Calculated properties

Within hybrid DFT (HSE06), SrMg2Bi2 (space group #139) (+2% biaxial strain in the (001) plane) is found to have a perpendicular strain ε_⊥ along the (001) normal of -0.949 %. stannite Cu2HgSnTe4 (+2.25% biaxial strain in the (001) plane) was studied in DFT (r2SCAN), where its perpendicular strain ε_⊥ along the (001) normal equals -2.785 %. Within DFT (r2SCAN), BaFe2C2 (space group #139) (-3% biaxial strain in the (001) plane) is found to have a perpendicular strain ε_⊥ along the (001) normal of 2.212 %. Within hybrid DFT (HSE06), KTaAs2 (space group I-42d) (+1.6% biaxial strain in the (001) plane) is found to have a perpendicular strain ε_⊥ along the (001) normal of -2.477 %. BaMgBiF (space group #129) (+1% biaxial strain in the (001) plane) was studied in DFT (r2SCAN), where its perpendicular strain ε_⊥ along the (001) normal equals -1.209 %. Within hybrid DFT (HSE06), KCoO2 (space group P4/nmm) (+2% biaxial strain in the (001) plane) (remark: not the ground state) is found to have a perpendicular strain ε_⊥ along the (001) normal of -1.588 %. Within DFT (r2SCAN), CdZnGe2Bi4 (space group #82) (-1.5% biaxial strain in the (001) plane) is found to have a perpendicular strain ε_⊥ along the (001) normal of 1.815 %. Li2CdSnS4 (space group I-42m) (-1.5% biaxial strain in the (001) plane) was studied in DFT (r2SCAN), where its perpendicular strain ε_⊥ along the (001) normal equals 1.996 %. MgCd2S2Se (space group I-4m2) (+0.8% biaxial strain in the (001) plane) was studied in DFT (r2SCAN), where its perpendicular strain ε_⊥ along the (001) normal equals -1.234 %. Within DFT (r2SCAN), HfTaIn4 (space group P4/mmm) (-2% biaxial strain in the (001) plane) is found to have a perpendicular strain ε_⊥ along the (001) normal of 0.975 %. Within DFT (r2SCAN), bismuth oxytelluride (space group #139) (-1.6% biaxial strain in the (001) plane) is found to have a perpendicular strain ε_⊥ along the (001) normal of 1.425 %. Within DFT (r2SCAN), CuHg2InSe4 (space group #82) (+0.5% biaxial strain in the (001) plane) is found to have a perpendicular strain ε_⊥ along the (001) normal of -0.737 %. FrCsAt2 (space group #123) (+1.6% biaxial strain in the (001) plane) was studied in DFT (r2SCAN), where its perpendicular strain ε_⊥ along the (001) normal equals -0.817 %. Within DFT (r2SCAN), Al5PSb4 (space group I-4) (-1.2% biaxial strain in the (001) plane) is found to have a perpendicular strain ε_⊥ along the (001) normal of 1.126 %. Within DFT (r2SCAN), MgBi2O6 (space group P42/mnm) (+1% biaxial strain in the (001) plane) is found to have a perpendicular strain ε_⊥ along the (001) normal of -0.663 %. NaAg4Br5 (space group I4/mmm) (-0.8% biaxial strain in the (001) plane) was studied in hybrid DFT (HSE06), where its perpendicular strain ε_⊥ along the (001) normal equals 0.850 %.